Calculated properties

HSE06 run on HfZrO4 (space group Pc), N on O's site next to W on Hf's site, polar orthorhombic phase, Hf and Zr in alternate (001) planes, charge -1, spin 1, on the O site with 2 Hf and 2 Zr at a mean 2.19 Å, about C1 symmetry, nucleus: Zr with 6 O at 2.11 to 2.33 Å and 1 N at 2.18 Å, 3.35 Å from the atom with the most spin (remark: hardly checked against measurements for such a metal; the isotropic part is numerically unsure by about 3 MHz; the isotropic part lacks core polarization) finished: zirconium-91 principal hyperfine coupling (smallest in magnitude) = -7.79 MHz, ⁹¹Zr principal hyperfine coupling constant of intermediate magnitude = -8.50 MHz, A(⁹¹Zr) principal value (largest in magnitude) = -10.2 MHz
HSE06 run on monoclinic ZrO2 (space group P21/c), defect pair of an O vacancy defect and Sr incorporated on the Zr sublattice, charge +1, spin 1/2, on the O site with 3 Zr at a mean 2.09 Å, about C1 symmetry, nucleus: Zr with 7 O at 2.03 to 2.26 Å, 2.17 Å from the atom with the most spin (remark: this charge is never the stable one; the isotropic part is numerically unsure by about 3 MHz; the isotropic part lacks core polarization) finished: zirconium-91 principal hyperfine coupling (smallest in magnitude) = 1.31 MHz, ⁹¹Zr principal hyperfine coupling constant of intermediate magnitude = 1.48 MHz, A(⁹¹Zr) principal value (largest in magnitude) = -6.04 MHz